| Formula | Symmetry | Case | Functional | Remark | Result |
|---|---|---|---|---|---|
| ordered Hf<sub>0.5</sub>Ti<sub>0.5</sub>GeO<sub>4</sub> | Imm2 | -0.75% isotropic strain within the (001) plane | BEEF-vdW | - | atomic volume 10.7 A^3/atom |
| UBiTe | P4/nmm | - | rVV10 | - | theoretical band gap 0.00 eV |
| YSO | C2/m | Cm ordering, 54% unlike pairs | DFT (r2SCAN) | - | theoretical band gap 2.85 eV |
| CI3F3Si | C2/m | - | rVV10 | - | hole effective mass m<sub>h</sub>* harmonically averaged over directions 1.732 m0 |
| Zr4SnC2Sb | P-6m2 | at 6 GPa | DFT (r2SCAN) | - | lattice parameter a 3.367 angstrom; cell parameter along the c axis 14.16 angstrom; density 7.521 g/cc; mean nearest-neighbour distance 2.480 angstrom; shortest bond length from C to its first coordination sphere 2.300 angstrom; largest C–ligand distance in the first coordination shell 2.305 angstrom |
| C6H8Al2O4 | P-1 | +2% uniaxial strain along [001] | HSE06+D3(BJ) | - | theoretical band gap 3.71 eV |
| YIr2Zn3 | P6/mmm | - | HSE12s+SOC | - | electronic DOS in a window of about ±0.2 eV centered on the Fermi energy 0.603 states/eV per atom |
| In2TiS3 | P21/m | - | r2SCAN+rVV10 | - | formation energy -1.02 eV per atom |
| V<sub>5</sub>ZrC<sub>4</sub> | P3m1 | using the ZrTi<sub>5</sub>C<sub>4</sub> cell parameters | hybrid DFT (HSE06) | doubtful: a control may not isolate what it is meant to, or may not be quite as described | electronic DOS in a window of about ±0.2 eV centered on the Fermi energy 0.429 states/eV per atom |
| CsCl-type RuV | - | - | rev-vdW-DF2 | - | elastic constant C<sub>44</sub> 102.8 GPa; ν<sub>VRH</sub> 0.359; longitudinal sound velocity v<sub>l</sub> (polycrystalline) 6.285 km s⁻¹; transverse acoustic velocity v<sub>T</sub> in polycrystalline form 2.945 km s⁻¹; θ<sub>D</sub>^el 416.3 K |
| ordered AlAs<sub>0.8</sub>Sb<sub>0.2</sub> | Imm2 | - | vdW-DF-cx | - | electron band mass 0.32 m0 |
| zinc-blende BeSe | F-43m | -1% isotropic strain within the (111) plane | DFT (PBEsol) | - | atomic volume 16.7 A^3/atom |
| W<sub>2</sub>TaSe<sub>4</sub>Te<sub>2</sub> | P3m1 | - | DFT (r2SCAN) | doubtful: it includes the strain energy of another functional's geometry | formation energy -0.46 eV per atom |
| CoAl<sub>7</sub>MoW<sub>2</sub> | Cm | - | hybrid DFT (HSE06) | - | electronic DOS in a window of about ±0.4 eV centered on the Fermi energy 0.316 states/eV per atom |
| CsBrF<sub>2</sub> | R-3m | using the RbBrF<sub>2</sub> cell parameters | SOGGA | - | elastic constant C<sub>11</sub> 30.25 GPa; elastic constant C<sub>12</sub> 30.74 GPa; elastic constant C<sub>13</sub> 27.54 GPa; elastic constant C<sub>33</sub> 25.00 GPa; elastic constant C<sub>44</sub> -5.36 GPa |
| Ag<sub>2</sub>PbGeS<sub>3</sub>Se | P2<sub>1</sub> | - | PET-OMat-S (machine-learned potential) | - | incompressibility 27 GPa |